DFT results

| compound | space group | functional | result |
|---|---|---|---|
| BiTiRuO6 | P312 | HSE06 | calculated min. direct gap 1.43 eV |
| tetragonal La3CoBi | I4/mcm, No. 140 | r2SCAN+rVV10 | mean interband ε″ (800–2500 nm) 31 |